r²SCAN run on TaZr₂C₂N (space group P3m1), point defect B_{C} (next to 3 Ta and 3 Zr), 1 out of 8 finished: substitution energy E_sub = 0.48 eV
HSE06 run on chalcopyrite CuGaS2 (space group I-42d), Ca substituting for Cu, 1 in 10 (remark: doubtful: it includes the strain energy of another functional's geometry) finished: substitution energy E_sub = -0.35 eV